First-principles data

Q: What does r2SCAN+rVV10 give for Na2TlPaTe4 [P2/m]?
A: The electrons per atom (filled shells, Tl 6s) is 1.9, the band centre from the valence band top (filled shells, Tl 6s) is -4.48 eV, the electrons per atom (filled shells, Tl 6p) is 1.2, the electrons per atom (filled shells, Pa 6d) is 2.8, the electrons per atom (filled shells, Pa 5f) is 1.7 and the band centre from the valence band top (filled shells, Pa 5f) is -1.34 eV.

Q: What does r²SCAN give for Ni₈CoFe₂ [C2/m, no. 12]?
A: The electrons per atom (filled shells, Fe 3d) is 6.6, the band centre from the Fermi level (filled shells, Fe 3d) is -3.44 eV, the electrons per atom (filled shells, Co 3d) is 7.8, the band centre from the Fermi level (filled shells, Co 3d) is -2.68 eV, the electrons per atom (filled shells, Ni 3d) is 8.8 and the band centre from the Fermi level (filled shells, Ni 3d) is -2.30 eV.

Q: What does r²SCAN give for Ru₄NiY₅ [P4/mmm, no. 123]?
A: The electrons per atom (filled shells, Y 4d) is 2.1, the band centre from the Fermi level (filled shells, Y 4d) is -1.85 eV, the electrons per atom (filled shells, Ni 3d) is 8.9, the band centre from the Fermi level (filled shells, Ni 3d) is -1.58 eV, the electrons per atom (filled shells, Ru 4d) is 7.5 and the band centre from the Fermi level (filled shells, Ru 4d) is -1.47 eV.

Q: What does r2SCAN+rVV10 give for SnBeNa₂Cl₆ [R3, no. 146]?
A: The electrons per atom (filled shells, Sn 5s) is 1.8, the band centre from the valence band top (filled shells, Sn 5s) is -4.18 eV, the electrons per atom (filled shells, Sn 5p) is 1.5, the electrons per atom (filled shells, Cl 3p) is 5.5 and the band centre from the valence band top (filled shells, Cl 3p) is -2.55 eV.

Task: estimate the r²SCAN result for KAlW₂O₈ (potassium aluminum double tungstate) [P3̄m1, no. 164].
Answer: electrons per atom (filled shells, O 2p) 4.9 and band centre from the valence band top (filled shells, O 2p) -2.09 eV

Q: What does r²SCAN give for ZnPtPdNi [I4̄m2, no. 119]?
A: The electrons per atom (filled shells, Zn 3d) is 10 and the band centre from the Fermi level (filled shells, Zn 3d) is -7.27 eV.

Task: estimate the r²SCAN result for AgTeSe₂ [I4/mmm, no. 139].
Answer: electrons per atom (filled shells, Ag 4d) 9.8, band centre from the Fermi level (filled shells, Ag 4d) -4.09 eV, electrons per atom (filled shells, Te 5s) 1.9, band centre from the Fermi level (filled shells, Te 5s) -11.54 eV, electrons per atom (filled shells, Te 5p) 3.9 and band centre from the Fermi level (filled shells, Te 5p) -3.51 eV

Q: What does r²SCAN give for Sn₂In₄Ba [P4₂/mnm, no. 136]?
A: The electrons per atom (filled shells, Ba 5p) is 6.0, the band centre from the Fermi level (filled shells, Ba 5p) is -14.47 eV, the electrons per atom (filled shells, In 5s) is 1.3, the band centre from the Fermi level (filled shells, In 5s) is -4.84 eV, the electrons per atom (filled shells, In 5p) is 1.8 and the band centre from the Fermi level (filled shells, In 5p) is -3.68 eV.

Task: estimate the r²SCAN result for ZnCa₃ [Pnma, no. 62].
Answer: electrons per atom (filled shells, Zn 3d) 10 and band centre from the Fermi level (filled shells, Zn 3d) -7.27 eV

Task: estimate the r²SCAN result for IrNa₂K₃O₆ [C2/m, no. 12].
Answer: electrons per atom (filled shells, K 3p) 5.9, band centre from the Fermi level (filled shells, K 3p) -13.11 eV, electrons per atom (filled shells, Ir 5d) 5.9, band centre from the Fermi level (filled shells, Ir 5d) -5.61 eV, electrons per atom (filled shells, O 2p) 5.0 and band centre from the Fermi level (filled shells, O 2p) -2.39 eV

Task: estimate the r²SCAN result for Co₂VNbGe₂ [Pm, no. 6].
Answer: electrons per atom (filled shells, Ge 4s) 1.4, band centre from the valence band top (filled shells, Ge 4s) -8.92 eV, electrons per atom (filled shells, Ge 4p) 3.1 and band centre from the valence band top (filled shells, Ge 4p) -2.95 eV

Task: estimate the r²SCAN result for Cs2AmNb2O7 [Cmcm].
Answer: electrons per atom (filled shells, Cs 5p) 5.9, band centre from the Fermi level (filled shells, Cs 5p) -10.11 eV, electrons per atom (filled shells, Am 6d) 0.9, band centre from the Fermi level (filled shells, Am 6d) -5.56 eV, electrons per atom (filled shells, Am 5f) 6.6 and band centre from the Fermi level (filled shells, Am 5f) -0.41 eV